DFT-PBEsol gives Pd3CuGa2 (space group P4/mmm, #123) a density of states within about 0.4 eV of the Fermi level of 0.360 states/eV per atom.
DFT-r2SCAN predicts that Hg substituting for Al (2-fold site) in FeAl5 (space group I4/mcm) (1 in 40) has a density of states within about 0.4 eV of the Fermi level of 0.559 states/eV per atom.
DFT-HSE06 gives neutral V_{Te} (site 2 of 2) in La6Sb2AsTe3 (space group P-1, #2) (36-atom cell) a density of states within about 0.4 eV of the Fermi level of 0.385 states/eV per atom.
AM05 predicts that Ag2Ga3Sn3 (space group C222, #21) has a density of states within about 0.4 eV of the Fermi level of 0.390 states/eV per atom.
DFT-r2SCAN predicts that neutral Ni_{Ga} (site 1 of 4) in Ce2NiGa10 (space group I4/mmm, #139) (26-atom cell) (remark: doubtful: the cells may be in different spin or electronic states, so their differences needn't come from the stated change) has a density of states within about 0.4 eV of the Fermi level of 0.450 states/eV per atom, a spin polarisation near the Fermi level of 38.27 %, a net spin moment of the cell of 4.166 μB and a largest spin moment on one atom of 1.003 μB.
DFT-PBEsol gives Sc_{Mn} in MnGaGe (space group P4/nmm, #129) (1 in 8) a density of states within about 0.4 eV of the Fermi level of 0.511 states/eV per atom, a spin polarisation near the Fermi level of -11.75 %, a net spin moment of the cell of 13.72 μB and a largest spin moment on one atom of 2.153 μB.
DFT-PBEsol gives Al_{Si} (next to 4 Ni and 6 V) in VNiSi (space group P3m1, #156) (1 in 12) a density of states within about 0.4 eV of the Fermi level of 0.732 states/eV per atom, a spin polarisation near the Fermi level of -0.83 %, a net spin moment of the cell of 3.384 μB and a largest spin moment on one atom of 0.403 μB.
DFT-r2SCAN gives SrRuSn3 (space group I4mm, #107) (remark: doubtful: a reported test of magnetic order or of stability may not show what is said of it) a density of states within about 0.4 eV of the Fermi level of 0.604 states/eV per atom.
DFT-r2SCAN gives Ta2NbMoB4 (space group Amm2, #38) a density of states within about 0.4 eV of the Fermi level of 0.301 states/eV per atom.
DFT-r2SCAN gives neutral Ni_{Hf} in HfTiNi2Ge4 (space group P4mm, #99) (32-atom cell) a density of states within about 0.4 eV of the Fermi level of 0.596 states/eV per atom.
WC gives Si_{Ga} (next to 4 Ir) in Ir2RhGa6 (space group P-3m1, #164) (1 in 24) a density of states within about 0.4 eV of the Fermi level of 0.425 states/eV per atom.
r2SCAN+SOC gives Sn6GeSi5 (space group Pm, #6) a density of states within about 0.4 eV of the Fermi level of 0.055 states/eV per atom.
vdW-DF-C09 predicts that neutral V_{Zr} in Sc2ZrS3 (space group P63/mmc, #194) (36-atom cell) has a density of states within about 0.4 eV of the Fermi level of 0.497 states/eV per atom.
HSE12 gives neutral P_{Se} in Ti4C2PSe (space group P-6m2, #187) (32-atom cell) a density of states within about 0.4 eV of the Fermi level of 0.314 states/eV per atom.
r2SCAN+SOC predicts that neutral V_{Mg} (site 1 of 3) in Mg3ZrIr4 (space group P4/mmm, #123) (32-atom cell) has a density of states within about 0.4 eV of the Fermi level of 0.513 states/eV per atom.
r2SCAN-L predicts that Pd_{Ru} in Ti2WRu (space group P4/mmm, #123) (25% Pd) has a density of states within about 0.4 eV of the Fermi level of 0.814 states/eV per atom.
DFT-PBEsol gives Ca_{Sr} (site 1 of 2) in Sr2CuGa (space group R3m, #160) (1 in 14) a density of states within about 0.4 eV of the Fermi level of 0.803 states/eV per atom.
HSE12 gives a neutral Co-on-Fe antisite (next to 4 B, 1 Co, 7 Fe and 3 Mn) in MnFe6CoB4 (space group Cmm2) (36-atom cell) a density of states within about 0.4 eV of the Fermi level of 0.243 states/eV per atom, a spin polarisation near the Fermi level of -7.71 %, a net spin moment of the cell of 63.49 μB and a largest spin moment on one atom of 3.409 μB.
DFT-r2SCAN gives La2PtGa (space group P21/m, #11) a density of states within about 0.4 eV of the Fermi level of 0.848 states/eV per atom.
DFT-HSE06 gives Si substituting for Al (4-fold site) in Hf2Zr2Al2C5 (space group Cm) (1 in 6) a density of states within about 0.4 eV of the Fermi level of 0.205 states/eV per atom.
WC predicts that La2Rh3Au (space group R-3m, #166) has a density of states within about 0.4 eV of the Fermi level of 0.677 states/eV per atom.
DFT-r2SCAN gives a neutral Pd interstitial in Hf2Pd (space group Fd-3m) (24-atom cell) a density of states within about 0.4 eV of the Fermi level of 0.901 states/eV per atom.
N12 predicts that In_{Au} (14-fold site) in BaAu8Cu4 (space group C2/m, #12) (1 in 16) has a density of states within about 0.4 eV of the Fermi level of 0.286 states/eV per atom.
DFT (LDA) predicts that Pt2Se3Te (space group P21/m) has a density of states within about 0.4 eV of the Fermi level of 0.337 states/eV per atom.
DFT-r2SCAN predicts that neutral In_{Mg} (next to 12 Mg) in Mg7In (space group C2/m, #12) (32-atom cell) has a density of states within about 0.4 eV of the Fermi level of 0.388 states/eV per atom.
N12 gives Pt_{Pd} in Sr2PdSn3 (space group Fmmm, #69) (1 in 4) a density of states within about 0.4 eV of the Fermi level of 0.457 states/eV per atom.
MVS predicts that Y2BiO2 (space group I4/mmm, #139) has a density of states within about 0.4 eV of the Fermi level of 0.118 states/eV per atom.
DFT-HSE06 predicts that neutral V_{Mo} in MoPd4 (space group I4/m, #87) (30-atom cell) has a density of states within about 0.4 eV of the Fermi level of 0.612 states/eV per atom.
BEEF-vdW predicts that Ru_{V} in Hf3Ti2VN6 (space group P3m1, #156) (1 in 4) has a density of states within about 0.4 eV of the Fermi level of 0.392 states/eV per atom, a spin polarisation near the Fermi level of 5.68 %, a net spin moment of the cell of 2.033 μB and a largest spin moment on one atom of 0.610 μB.
DFT-HSE06 gives VNiPd6 (space group P4/mmm) a density of states within about 0.4 eV of the Fermi level of 0.674 states/eV per atom.
DFT-HSE06 gives neutral V_{O} in Sc3ZrO (space group Pm-3m, #221) (35-atom cell) a density of states within about 0.4 eV of the Fermi level of 1.015 states/eV per atom.
HISS predicts that La2H5 (space group I41/amd, #141) has a density of states within about 0.4 eV of the Fermi level of 0.124 states/eV per atom.